Calculated properties

Zr2TiRe8Al [P3m1] by DFT (PBEsol) → computed band gap 0.0 eV
CaMgNi2In4 [Amm2], (010) surface, 8.4 Å film by HSE06 hybrid DFT (remark: doubtful: it includes the strain energy of another functional's geometry) → surface energy 1.0 J/m²
monoclinic Ba₄PdAu [C2/c] by DFT (PBEsol) → elastic Debye temperature 113.7 K
FrYO2 [P63/mmc] by r2SCAN meta-GGA → lattice constant a 3.576 Å, lattice constant c 13.90 Å, density 7.418 g/cm³, mean distance to the nearest neighbour 2.543 Å, shortest distance between two atoms 2.343 Å
(110) tetragonal Mg₃Zn₂In surface [P4/mmm], 9.2 Å thick film by HISS (remark: doubtful) → density of states within about 0.2 eV of the Fermi level 0.403 states/eV per atom
Sc5CoAg4 [P4/mmm], (101) surface, 9.6 Å film by HSE06 hybrid DFT → computed band gap 0.0 eV
NaO4I [C2/c], (001) surface, 8.8 Å film by r2SCAN meta-GGA → ionization energy 8.7 eV
tetragonal AgIn₃P₂Se₂ [P-4m2], substitutional tellurium impurity at the phosphorus site (Te_{P}), on 1 of 8 sublattice sites by r2SCAN meta-GGA → lattice constant a 4.256 Å, lattice constant c 12.25 Å, mean distance from the doped site to its 4 nearest neighbours 2.877 Å, change in volume per atom 3.145 %
monoclinic MnFe₂CoNi₆ [P2₁/m] by DFT (PBEsol) → magnetic moment 1.4 μB per atom
SnSSe [C2/c], sheet, 2 layers by mBEEF (remark: doubtful) → electron effective mass 0.38 electron masses
(110) tetragonal Fe₈Si surface [I4/mmm], 10.3 Å thick film by rMS-RPBEl → density of states within about 0.2 eV of the Fermi level 0.875 states/eV per atom, spin polarisation near the Fermi level -35.91 %, largest spin moment on one atom 2.749 μB
rhombohedral TiZn₆ [R-3m] by SevenNet-0 (machine-learned potential) → shear modulus (Hill average) 15.10 GPa, Young's modulus (Hill average) 42.11 GPa, elastic constant C11 108.7 GPa, elastic constant C12 64.90 GPa, elastic constant C13 44.41 GPa, elastic constant C33 85.83 GPa
Mg3Cd3Hg9PTe14 [Cm] by r2SCAN meta-GGA → lattice constant a 7.963 Å, lattice constant b 13.79 Å, lattice constant c 18.90 Å
In5AlP4Sb2 [P1], Ru substituting for In (site 1 of 5), 1 in 20 by PET-OMat-S+D3(BJ) (machine-learned potential) → substitution energy 1.1 eV
Nb2Se3 [P3m1], sheet, 2 layers by r2SCAN meta-GGA (remark: doubtful) → work function 5.3 eV
ordered Mg₀.₅Zn₀.₅Te, slab model of the (110) surface, approximately 11 Å thick, with Se on the outermost Te sites by r2SCAN meta-GGA → electron affinity 3.4 eV
orthorhombic ScPdAg [Cmcm] by MS-B86bl → density of states within about 0.4 eV of the Fermi level 0.454 states/eV per atom
CaAl2O4 [P21/m], Zr substituting for Al (site 2 of 2), 1 in 8 by DFT (PBEsol) (remark: doubtful: differences from other cells or methods may come from unequal k-meshes, smearings or other settings) → largest spin moment on one atom 0.253 μB
Na2LiTlCl6 [R3], neutral Na-on-Tl antisite, 40-atom cell by HSE06 hybrid DFT → computed widest gap near the Fermi level 3.461 eV, computed gap between filled and empty levels 1.905 eV, net spin moment of the cell 2 μB, largest spin moment on one atom 0.465 μB
rhombohedral MgAgCl₃ [R-3], neutral chlorine-site vacancy (V_{Cl}), 40-atom supercell by DFT (PBEsol) → net spin moment of the cell 1 μB, largest spin moment on one atom 0.137 μB
tetragonal ScHf₅Si₄ [P4/m], neutral silicon-site vacancy (V_{Si}), pure-element reservoirs, 40-atom supercell by r2SCAN meta-GGA → formation energy 3.5 eV
Ge2BiGaTe5 [R3m], neutral Ge vacancy (site 2 of 2), 36-atom cell, from the pure elements by HSE06 hybrid DFT (remark: doubtful: it includes the strain energy of another functional's geometry) → formation energy 0.5 eV
SrPd2SiAs [I4mm], neutral Pd interstitial, 25-atom cell, from the pure elements by optPBE-vdW (remark: doubtful: it includes the strain energy of another functional's geometry) → formation energy 2.0 eV
Li4BaBi2 [R-3m], (10-10) surface, 5.6 Å film by r2SCAN+D3(BJ) (remark: doubtful: the cells may differ in a second way, such as a distortion that only some of them made, so their differences needn't come from the stated change) → surface energy 0.7 J/m²